{"compound": "monoclinic HfO₂", "space_group": "P2₁/c", "system": "In_Hf–Nb_Hf center, charge +1, spin 1/2, about C1 symmetry, nucleus: O with 2 Hf at 2.03 to 2.09 Å and 1 In at 2.09 Å, 2.81 Å from the atom with the most spin", "method": "r2SCAN on HSE06 geometries", "¹⁷O NQCC [MHz]": -1.65, "integrated spin magnetization in the atom's Voronoi volume [electrons]": 0.037}